First-principles data

Within TM, ZrCoGe(001) surface (space group P4/nmm, No. 129) (6.4-Å-thick slab) is found to have a density of states within about 0.2 eV of the Fermi level of 0.536 states/eV per atom, a spin polarisation near the Fermi level of -34.16 % and a largest spin moment on one atom of 0.851 μB.

The (110) surface of W3Mo4 (space group C2/m) (12.9 Å film) was studied in DFT-r2SCAN, where its density of states within about 0.2 eV of the Fermi level equals 0.626 states/eV per atom.

Within DFT-r2SCAN, TiIr₂In(110) surface (space group P4/mmm, No. 123) (4.2-Å-thick slab) is found to have a density of states within about 0.2 eV of the Fermi level of 0.753 states/eV per atom.

Within DFT-r2SCAN, the (11-20) surface of La2NiCuGe2 (space group P-6m2) (4.2 Å film) is found to have a density of states within about 0.2 eV of the Fermi level of 0.932 states/eV per atom.

Pd₃CuIn₂(110) surface (space group P4/mmm, No. 123) (4.6-Å-thick slab) was studied in r2SCAN+SOC, where its density of states within about 0.2 eV of the Fermi level equals 0.438 states/eV per atom.

BaNi₃(112̄0) surface (space group R3̄m, No. 166) (10.2-Å-thick slab) was studied in DFT-PBEsol, where its density of states within about 0.2 eV of the Fermi level equals 1.277 states/eV per atom.

Within DFT-PBEsol, Ni₈SnAs₂(001) surface (space group P1̄, No. 2) (18.0-Å-thick slab) is found to have a density of states within about 0.2 eV of the Fermi level of 0.736 states/eV per atom.

Co₄Pt₅Zn (space group P4/mmm, No. 123) was studied in DFT-PBEsol, where its density of states within about 0.2 eV of the Fermi level equals 1.002 states/eV per atom, its spin polarisation near the Fermi level equals -61.85 % and its largest spin moment on one atom equals 1.921 μB.

Within DFT-HSE06, the (110) surface of Cr4Al (space group I4/m) (18.1 Å film) is found to have a density of states within about 0.2 eV of the Fermi level of 0.380 states/eV per atom.

The (010) surface of RhNi3Si2 (space group Pmc21) (13.8 Å film) was studied in WC, where its density of states within about 0.2 eV of the Fermi level equals 0.319 states/eV per atom.

Within r2SCAN+SOC, NbZnGa(100) surface (space group P4/nmm, No. 129) (9.2-Å-thick slab) is found to have a density of states within about 0.2 eV of the Fermi level of 0.541 states/eV per atom.

Within DFT-r2SCAN, Co₂Ni₃Cu(0001) surface (space group P3̄m1, No. 164) (6.1-Å-thick slab) is found to have a density of states within about 0.2 eV of the Fermi level of 0.910 states/eV per atom and a largest spin moment on one atom of 2.017 μB.

W₂IrRh(100) surface (space group I4/mmm, No. 139) (9.7-Å-thick slab) was studied in DFT-PBEsol, where its density of states within about 0.2 eV of the Fermi level equals 0.797 states/eV per atom.

Within DFT-HSE06, the (11-20) surface of BaIrNiCu (space group R3m) (4.2 Å film) is found to have a density of states within about 0.2 eV of the Fermi level of 0.285 states/eV per atom, a spin polarisation near the Fermi level of -5.74 % and a largest spin moment on one atom of 0.932 μB.

CaZn₃Al(100) surface (space group I4mm, No. 107) (6.2-Å-thick slab) was studied in DFT-r2SCAN, where its density of states within about 0.2 eV of the Fermi level equals 0.578 states/eV per atom.

Within DFT-HSE06, La₃P₂S (space group P3̄m1, No. 164) is found to have a density of states within about 0.2 eV of the Fermi level of 0.251 states/eV per atom.

Within DFT-PBEsol, TaIr₈(110) surface (space group I4/mmm, No. 139) (11.6-Å-thick slab) is found to have a density of states within about 0.2 eV of the Fermi level of 1.146 states/eV per atom.

Sr₃In₄Al₂(010) surface (space group C2/m, No. 12) (9.7-Å-thick slab) was studied in DFT-PBEsol, where its density of states within about 0.2 eV of the Fermi level equals 0.697 states/eV per atom.

The (11-20) surface of Ru2PtAg (space group R3m) (4.1 Å film) was studied in r2SCAN+SOC, where its density of states within about 0.2 eV of the Fermi level equals 1.243 states/eV per atom.

Within MGGAC, NbFe₄Pt₅ (space group P4/mmm, No. 123) is found to have a density of states within about 0.2 eV of the Fermi level of 0.656 states/eV per atom, a spin polarisation near the Fermi level of -40.36 % and a largest spin moment on one atom of 3.313 μB.

WPt₂Cu (space group P4/mmm, No. 123) was studied in DFT-PBEsol, where its density of states within about 0.2 eV of the Fermi level equals 0.438 states/eV per atom, its mean Fermi velocity equals 5.925 10⁵ m/s, its shear modulus (Hill average) equals 120.8 GPa, its Young's modulus (Hill average) equals 313.9 GPa, its elastic constant C11 equals 467.9 GPa and its elastic constant C12 equals 123.4 GPa.

Within DFT-PBEsol, the (11-20) surface of In5Te2Se2S (space group R3m) (8.3 Å film) is found to have a density of states within about 0.2 eV of the Fermi level of 0.263 states/eV per atom.

LaIrGe (space group P6₃/mmc, No. 194) was studied in DFT-r2SCAN, where its density of states within about 0.2 eV of the Fermi level equals 0.743 states/eV per atom.

Pd₂Si(100) surface (space group P4/nmm, No. 129) (9.3-Å-thick slab) was studied in TM, where its density of states within about 0.2 eV of the Fermi level equals 0.279 states/eV per atom.

Within DFT-HSE06, Zr₂MoSi₆(001) surface (space group C222, No. 21) (6.7-Å-thick slab) is found to have a density of states within about 0.2 eV of the Fermi level of 0.400 states/eV per atom.

HfTiN₂(112̄0) surface (space group R3̄m, No. 166) (9.3-Å-thick slab) was studied in BEEF-vdW, where its density of states within about 0.2 eV of the Fermi level equals 0.464 states/eV per atom.

Sr₂Pd₂Ga (space group C2/c, No. 15) was studied in WC, where its density of states within about 0.2 eV of the Fermi level equals 0.365 states/eV per atom.

Within DFT-r2SCAN, a (001) film of CaLaSi2 (about 13 Å thick (on the ordered crystal's own axes), with Ge for the outermost Si) is found to have a density of states within about 0.2 eV of the Fermi level of 0.428 states/eV per atom.

The (100) surface of Ti2MoGe2 (space group P4/mbm) (13.2 Å film) was studied in DFT (LDA), where its density of states within about 0.2 eV of the Fermi level equals 0.734 states/eV per atom.

Within DFT-HSE06, Sc₄GaAlN₂(112̄0) surface (space group P6̄m2, No. 187) (6.4-Å-thick slab) (remark: doubtful) is found to have a density of states within about 0.2 eV of the Fermi level of 0.406 states/eV per atom.

Within vdW-DF2, ZrTi₆Ge₄(0001) surface (space group R3̄m, No. 166) (7.0-Å-thick slab) is found to have a density of states within about 0.2 eV of the Fermi level of 1.445 states/eV per atom.

Within DFT-PBEsol, VMo2 (space group I4/mmm) is found to have a density of states within about 0.2 eV of the Fermi level of 0.521 states/eV per atom and a mean Fermi velocity of 6.941 10⁵ m/s.